First-principles data

amorphous SiO₂ with 4.1 OH per 100 Å² of surface, reaction O-[C3H9Si]* + SiH(NMe2)3 → O-SiH(NMe2)2* + [C3H9Si]NMe2 (SiH(NMe2)3 = tris(dimethylamino)silane) at a full inhibitor layer of (dimethylamino)trimethylsilane (bound by SiMe3(NMe2) + H* → SiC3H9* + C2H7N; 2.8 per nm²), 10 Pa gas pressure, 1.45 nm² cell by transition-state theory on ωB97M-V//r2SCAN+rVV10 (remark: not checked against measurements; one patch of a glass that a learned potential made; the slab has a lower form; with estimated vibrations) → log10 of the first-order rate constant for reaction of the adsorbed species, in s⁻¹, at 250 °C -14.5